{"compound": "bare monoclinic-phase HfO2 (-111) substrate", "system": "Cl atom (in Cl3Ge; bonded to Ge, and to Hf of the surface; one of 2 alike) of reacted GeCl4 (split into Cl3Ge (on Hf and O) and Cl (on Hf)), at a coverage of 0.76/nm²", "method": "PBEsol ΔSCF on r2SCAN+rVV10 geometries", "remark": "not checked against measurements; other products may be lower", "Cl 2p3/2 binding energy shift relative to Cl bonded to Ge in gas-phase GeCl4 [eV]": -0.99}
{"compound": "β-Si3N4(0001) with 6.0 OH and 6.0 NH per nm²", "system": "Cl atom (bonded to Al; accepting an H bond from N, accepting 2 H bonds from O) of intact adsorbed AlMe2Cl, coverage 0.67 per nm²", "method": "r2SCAN ΔSCF on r2SCAN+rVV10 geometries", "remark": "not checked against measurements; the surface is metastable, as it has a lower form; a bond of the surface opens", "gas-phase-referenced Cl 2p3/2 CLS (Me2AlCl, Cl bonded to Al) [eV]": -1.53, "initial-state part of the Cl 2p3/2 shift (relative to Cl bonded to Al in gaseous AlMe2Cl) [eV]": -0.32, "final-state (screening) part of the Cl 2p3/2 shift (relative to Cl bonded to Al in gaseous AlMe2Cl) [eV]": -1.21}
{"compound": "(111) surface of iridium with 25% of its fcc hollows occupied by oxygen in a 2×2 superstructure", "system": "Cl atom (bonded to Mo; Cl-Mo 2.26 Å; one of 2 alike) of intact adsorbed MoCl5, at a coverage of 0.98/nm²", "method": "RPBE ΔSCF on r2SCAN+rVV10 geometries", "remark": "not checked against measurements; may be in another magnetic state; at best metastable, as a reacted form is lower; a bond of the surface opens", "Cl 2p3/2 binding energy shift relative to Cl bonded to H in gas-phase HCl (work function of the adsorbate-free surface added) [eV]": -4.44}
{"compound": "OH-terminated amorphous SiO2 (4.1 OH nm⁻²)", "system": "Cl atom (in Cl2Ge; bonded to Ge; one of 2 alike) of the adsorbed product of the step O-H* + O-GeCl3* → (O)2GeCl2* + HCl (earlier: GeCl4 binds at O-H and loses Cl as HCl), at a coverage of 0.69/nm²", "method": "PBEsol ΔSCF on r2SCAN+rVV10 geometries", "remark": "not checked against measurements; one small patch, and a learned potential made the glass; the surface is metastable, as it has a lower form; the product may have lower forms", "Cl 2p3/2 binding energy shift relative to Cl bonded to Ge in gas-phase GeCl4 [eV]": -0.73}
{"compound": "AlN (0001) face with adsorbed fluorine (F/top-layer Al atomic ratio = 0.75)", "system": "Cl atom (bonded to Zr, and to Al of the surface; one of 2 alike) of intact adsorbed ZrCl4, at a coverage of 1.00/nm²", "method": "HSE06 ΔSCF on r2SCAN+rVV10 geometries", "remark": "not checked against measurements; the slab has an unscreened polarization field; a bond of the surface opens", "Cl 2p3/2 binding energy shift relative to Cl bonded to Zr in gas-phase ZrCl4 [eV]": -0.41}
{"compound": "bare W(110) surface", "system": "Cl atom (bonded to Si) of intact adsorbed SiH2Cl2, at a coverage of 0.88/nm²", "method": "r2SCAN ΔSCF on r2SCAN+rVV10 geometries", "remark": "not checked against measurements; at best metastable, as a reacted form is lower", "Cl 2p3/2 binding energy shift relative to Cl bonded to Si in gas-phase SiH2Cl2 (work function of the adsorbate-free surface added) [eV]": -2.44, "Cl 2p3/2 BE shift, initial-state part (adsorbate-free surface WF added, reference: Cl bonded to Si in gas-phase SiH2Cl2) [eV]": -0.02, "Cl 2p3/2 BE shift due to final-state effects, referenced to Cl bound to Si in SiH2Cl2 vapor (WF of the adsorbate-free surface added to the BE) [eV]": -2.42}
{"compound": "unfunctionalized (10-10) face of ZnO in the wurtzite structure", "system": "Cl atom (in Cl3Si; bonded to Si; Cl-Si 2.02 Å; one of 2 alike) of the adsorbed product of the step Si2Cl6 → SiCl3* + SiCl3* (SiCl3 = trichlorosilyl), at a coverage of 0.75/nm²", "method": "r2SCAN ΔSCF on r2SCAN+rVV10 geometries", "remark": "not checked against measurements; the product may have lower forms", "Cl 2p3/2 binding energy shift relative to Cl bonded to Si in gas-phase Si2Cl6 [eV]": -0.99, "Cl 2p3/2 binding-energy shift excluding final-state relaxation, relative to Cl bound to Si in gaseous Si2Cl6 [eV]": -0.05, "final-state component ΔE_final of the Cl 2p3/2 shift from Cl bonded to Si in Si2Cl6 gas [eV]": -0.94}
{"compound": "clean Cu2O(111) surface", "system": "Cl atom (in C3H7Cl2Si; bonded to Si, and to Cu of the surface) of reacted Si(nPr)Cl3 (split into C3H7Cl2Si (on Cu and O) and Cl (on Cu)), at a coverage of 0.81/nm²", "method": "r2SCAN ΔSCF on r2SCAN+rVV10 geometries", "remark": "not checked against measurements; another termination may be more stable; the surface is metastable, as it has a lower form; includes a rearrangement of the slab; other products may be lower", "core-level Cl 2p3/2 binding-energy shift relative to Cl bonded to Si in gaseous Si(nPr)Cl3 [eV]": -0.54, "initial-state part of the Cl 2p3/2 shift (relative to Cl bonded to Si in gaseous Si(nPr)Cl3) [eV]": 1.43, "final-state (screening) part of the Cl 2p3/2 shift (relative to Cl bonded to Si in gaseous Si(nPr)Cl3) [eV]": -1.97}
{"compound": "bare monoclinic-phase ZrO2 (-111) substrate", "system": "Cl atom (bonded to Si; 1.9 Å above the adsorbate-free surface's top heavy atom) of intact adsorbed SiCl4, at a coverage of 0.75/nm²", "method": "r2SCAN ΔSCF on r2SCAN+rVV10 geometries", "remark": "not checked against measurements; at best metastable, as a reacted form is lower", "Cl 2p3/2 binding energy shift relative to Cl bonded to Si in gas-phase SiCl4 [eV]": -2.64, "Cl 2p3/2 binding-energy shift excluding final-state relaxation, relative to Cl bound to Si in gaseous SiCl4 [eV]": -1.26, "final-state component ΔE_final of the Cl 2p3/2 shift from Cl bonded to Si in SiCl4 gas [eV]": -1.38}
{"compound": "hydroxylated α-Al2O3(0001), with 15.3 bridging OH per nm²", "system": "Cl atom (in Cl3HOW; bonded to W; one of 3 alike) of the adsorbed product of the step O-WCl4* + H2O → O-WCl3(OH)* + HCl (earlier: WCl5 binds at O-H and loses Cl as HCl), coverage 0.73 per nm²", "method": "r2SCAN ΔSCF on r2SCAN+rVV10 geometries", "remark": "not checked against measurements; the product may have lower forms", "Cl 2p3/2 binding energy shift relative to Cl bonded to H in gas-phase HCl [eV]": -5.25, "Cl 2p3/2 binding-energy shift excluding final-state relaxation, relative to Cl bound to H in gaseous HCl [eV]": -2.57, "final-state component ΔE_final of the Cl 2p3/2 shift from Cl bonded to H in HCl gas [eV]": -2.68}